First-principles data

With DFT-PBEsol, we obtain for Sr3Al2As4 (C2/c) (at 1.5 GPa) (remark: without LO-TO splitting) a top optical phonon of 354 cm⁻¹.
Calculations on SnGe3SeTe3 (Pm) (-1.5% (001) biaxial strain) with HISS yield a theoretical smallest direct gap of 0.845 eV.
Calculations on BaSrGa4O8 (P-31m) with DFT-PBEsol yield a lowest optical phonon at the zone centre (negative if imaginary) of -80.87 cm⁻¹, a mean electronic relative permittivity of 3.552, a long-wavelength refractive index (mean over directions) of 1.885 and a birefringence (extraordinary less ordinary index) of -0.070.
Calculations on Ta3Cu2 (I4/mmm) with DFT-PBEsol yield a bulk modulus of 198 GPa.